compound	space group	system	functional	average volume per atom [Å³ per atom]
HfMo4C5	R-3m	-	r2SCAN	10.7
V2TiO4	Imma, orthorhombic	-	r²SCAN+U	11.2
Ga4FeCu3O9	P-6m2, hexagonal	-	r²SCAN+U	11.0
Au4CuPd2Ni	P4/mmm, tetragonal	-	PBEsol	14.9
W5Ti	P4/mmm, tetragonal	no spin	r2SCAN	15.9
Mn2Cr3O10	P42/mnm	-	r²SCAN+U	9.4
Fe2CdS4	I-42m, tetragonal	-	r²SCAN+rVV10	21.7
MoVTi2Te5	P21/m, monoclinic	-	r²SCAN+rVV10	23.9
ScB	Pnma, orthorhombic	-	r2SCAN	13.5
PbRbCl3	P63/mmc, hexagonal	-	r²SCAN+rVV10	37.2
V2Ti2NiN3	P21/m, monoclinic	-	r2SCAN	10.0
RuNi3Sb3	P21/m, monoclinic	-	r²SCAN+rVV10	16.5